- magnesium zinc sulfide (MgZnS$_2$) (space group P3m1), (11$\bar{2}$0) surface, 3.9 Å film: HSE06 mean distance to the closest neighbouring atom 2.287 Å, film thickness t from the outermost nuclear positions 2.295 Å, closest atom–atom distance 2.265 Å
- Ni4ZnO5, (001) film, about 7 Å thick ({110} on the underlying cubic axes), with Co for the outermost Ni: PBEsol mean distance to the closest neighbouring atom 1.998 Å, thickness t measured between outermost atomic centres 5.725 Å, nearest-neighbor distance between a substituted site and the rest of the film 2.005 Å
- cobalt silicide (Co$_3$Si$_2$) (space group P$\bar{3}$m1), (10$\bar{1}$0) surface, 9.7 Å film: PBEsol mean distance to the closest neighbouring atom 2.226 Å, film thickness t from the outermost nuclear positions 8.563 Å, closest atom–atom distance 2.154 Å
- cadmium zinc sulfide (CdZnS$_2$), film with its surfaces parallel to the (110) planes, about 10 Å thick ({21-30} on the underlying hexagonal axes), with Te for the outermost S: PBEsol mean distance to the closest neighbouring atom 2.355 Å, thickness t measured between outermost atomic centres 11.11 Å, nearest-neighbor distance between a substituted site and the rest of the film 2.573 Å
- magnesium nickel indium germanide (Mg$_3$NiIn$_3$Ge$_2$) (space group P$\bar{6}$2m), (10$\bar{1}$0) surface, 18.8 Å film: r2SCAN mean distance to the closest neighbouring atom 2.731 Å, film thickness t from the outermost nuclear positions 16.91 Å, closest atom–atom distance 2.653 Å
- Co$_4$Pd$_3$ intermetallic (space group Immm), (010) surface, 8.8 Å film: PBEsol mean distance to the closest neighbouring atom 2.458 Å, film thickness t from the outermost nuclear positions 7.421 Å, closest atom–atom distance 2.321 Å
- Ti$_3$In intermetallic (space group Pm$\bar{3}$m), (111) surface, 4.7 Å film: r2SCAN mean distance to the closest neighbouring atom 2.724 Å, film thickness t from the outermost nuclear positions 3.071 Å, closest atom–atom distance 2.647 Å
- HfTa$_4$C$_5$ (tetratantalum hafnium pentacarbide) (space group I4/m), (110) surface, 10.0 Å film: r2SCAN mean distance to the closest neighbouring atom 2.110 Å, film thickness t from the outermost nuclear positions 9.106 Å, closest atom–atom distance 1.988 Å
- strontium nickel germanide (SrNi$_2$Ge) (space group R$\bar{3}$m), (10$\bar{1}$0) surface, 9.4 Å film: r2SCAN mean distance to the closest neighbouring atom 2.466 Å, film thickness t from the outermost nuclear positions 8.504 Å, closest atom–atom distance 2.253 Å
- magnesium lead tin sulfide (MgPb$_2$Sn$_2$S$_5$) (space group R3m), (11$\bar{2}$0) surface, 6.0 Å film: HSE06 mean distance to the closest neighbouring atom 2.514 Å, film thickness t from the outermost nuclear positions 4.183 Å, closest atom–atom distance 2.332 Å
- vanadium copper telluride (V$_4$CuTe$_8$) (space group F$\bar{4}$3m), (001) surface, 10.7 Å film: r2SCAN mean distance to the closest neighbouring atom 2.613 Å, film thickness t from the outermost nuclear positions 8.575 Å, closest atom–atom distance 2.562 Å
- LaBr$_3$ (lanthanum bromide), film with its surfaces parallel to the (0001) planes, about 11 Å thick, with Cl for the outermost Br: PBEsol mean distance to the closest neighbouring atom 2.917 Å, thickness t measured between outermost atomic centres 9.058 Å, nearest-neighbor distance between a substituted site and the rest of the film 2.778 Å
- BaSrMg$_2$Bi$_4$ intermetallic (space group I4mm), (100) surface, 11.6 Å film: PBEsol mean distance to the closest neighbouring atom 3.100 Å, film thickness t from the outermost nuclear positions 9.817 Å, closest atom–atom distance 2.792 Å
- Ag$_2$In$_2$Sn intermetallic (space group P4/mbm), (100) surface, 16.4 Å film: PBEsol mean distance to the closest neighbouring atom 2.842 Å, film thickness t from the outermost nuclear positions 13.96 Å, closest atom–atom distance 2.745 Å
- calcium tantalum germanide (CaTaGe) (space group P4/nmm), (101) surface, 10.8 Å film: r2SCAN mean distance to the closest neighbouring atom 2.775 Å, film thickness t from the outermost nuclear positions 9.781 Å, closest atom–atom distance 2.581 Å
- titanium ruthenium antimonide (Ti$_2$Ru$_3$Sb$_2$) (space group R3m), (11$\bar{2}$0) surface, 6.5 Å film: r2SCAN mean distance to the closest neighbouring atom 2.579 Å, film thickness t from the outermost nuclear positions 4.816 Å, closest atom–atom distance 2.410 Å
- Au$_2$Al intermetallic (space group I4$_1$/amd), (001) surface, 5.7 Å film: r2SCAN mean distance to the closest neighbouring atom 2.657 Å, film thickness t from the outermost nuclear positions 3.202 Å, closest atom–atom distance 2.657 Å
- half-Heusler lithium magnesium nitride(110) surface, 5.3 Å film: HSE06 mean distance to the closest neighbouring atom 2.083 Å, film thickness t from the outermost nuclear positions 3.907 Å, closest atom–atom distance 2.050 Å
- niobium vanadium carbide (Nb$_2$VC$_2$), film with its surfaces parallel to the (001) planes, about 11 Å thick (on the ordered crystal's own axes), with Cr for the outermost V: PBEsol mean distance to the closest neighbouring atom 2.007 Å, thickness t measured between outermost atomic centres 9.592 Å, nearest-neighbor distance between a substituted site and the rest of the film 1.860 Å
- Ca$_6$AgGa$_5$ intermetallic (space group Cmmm), (010) surface, 7.7 Å film: PBEsol mean distance to the closest neighbouring atom 3.093 Å, film thickness t from the outermost nuclear positions 5.295 Å, closest atom–atom distance 3.048 Å
- ZrCd intermetallic (space group P4/nmm), (110) surface, 8.7 Å film: r2SCAN mean distance to the closest neighbouring atom 3.023 Å, film thickness t from the outermost nuclear positions 6.510 Å, closest atom–atom distance 3.010 Å
- CdPbAsP(010) surface (space group Cc), 4.3 Å film: r2SCAN mean distance to the closest neighbouring atom 2.549 Å, film thickness t from the outermost nuclear positions 2.811 Å, closest atom–atom distance 2.515 Å
- YScNi$_2$Zn intermetallic (space group Imm2), (100) surface, 10.3 Å film: r2SCAN mean distance to the closest neighbouring atom 2.502 Å, film thickness t from the outermost nuclear positions 8.587 Å, closest atom–atom distance 2.312 Å
- PbSnSTe (space group P21/m), (010) surface, 6.5 Å film: HSE06 mean distance to the closest neighbouring atom 2.710 Å, film thickness t from the outermost nuclear positions 4.605 Å, closest atom–atom distance 2.399 Å